PBEsol predicts that Au3 Ga2 Sr1 in P6/mmm, hexagonal has an elastic constant C33 of 165.4 GPa, an elastic constant C44 of 34.09 GPa, a Poisson's ratio (Hill average) of 0.354, a longitudinal speed of sound in a polycrystal of 3.393 km/s, a transverse speed of sound in a polycrystal of 1.614 km/s and an elastic Debye temperature of 198.6 K.

r2SCAN gives Pd6 Sc1 Sn2 in P-62m, hexagonal an elastic constant C33 of 149.7 GPa, an elastic constant C44 of 41.07 GPa, a Poisson's ratio (Hill average) of 0.362, a longitudinal speed of sound in a polycrystal of 4.394 km/s, a transverse speed of sound in a polycrystal of 2.042 km/s and an elastic Debye temperature of 267.5 K.

r2SCAN gives Mg5 Na1 in P6/mmm, hexagonal an elastic constant C33 of 73.13 GPa, an elastic constant C44 of 21.45 GPa, a Poisson's ratio (Hill average) of 0.191, a longitudinal speed of sound in a polycrystal of 6.113 km/s, a transverse speed of sound in a polycrystal of 3.779 km/s and an elastic Debye temperature of 414.1 K.

r2SCAN gives ordered AlP0.2Sb0.8 in I-4, tetragonal (at 3 GPa) an elastic constant C33 of 106.7 GPa, an elastic constant C44 of 46.74 GPa, a Poisson's ratio (Hill average) of 0.291, a longitudinal speed of sound in a polycrystal of 5.437 km/s, a transverse speed of sound in a polycrystal of 2.954 km/s and an elastic Debye temperature of 330.2 K.

PBEsol gives Cr1 Mo2 N4 Ta1 in P-3m1, trigonal (at the lattice parameters of Mo2CrRuN4) an elastic constant C33 of 888.8 GPa, an elastic constant C44 of 262.0 GPa, a Poisson's ratio (Hill average) of 0.253, a longitudinal speed of sound in a polycrystal of 8.328 km/s, a transverse speed of sound in a polycrystal of 4.791 km/s and an elastic Debye temperature of 752.7 K.

HSE06 predicts that Au1 Ga1 Zr1 in P63/mmc, hexagonal has an elastic constant C33 of 145.3 GPa, an elastic constant C44 of 55.59 GPa, a Poisson's ratio (Hill average) of 0.303, a longitudinal speed of sound in a polycrystal of 4.458 km/s, a transverse speed of sound in a polycrystal of 2.368 km/s and an elastic Debye temperature of 299.6 K.

HSE06 predicts that Fr2 H4 Ni1 in I4/mmm, tetragonal (at the lattice parameters of Fr2PtH4) has an elastic constant C33 of 22.47 GPa, an elastic constant C44 of 3.79 GPa, a Poisson's ratio (Hill average) of 0.290, a longitudinal speed of sound in a polycrystal of 1.823 km/s, a transverse speed of sound in a polycrystal of 0.991 km/s and an elastic Debye temperature of 111.1 K.

r2SCAN gives Al1 Cr4 in I4/m, tetragonal an elastic constant C33 of 427.1 GPa, an elastic constant C44 of 131.8 GPa, a Poisson's ratio (Hill average) of 0.262, a longitudinal speed of sound in a polycrystal of 7.897 km/s, a transverse speed of sound in a polycrystal of 4.484 km/s and an elastic Debye temperature of 651.7 K.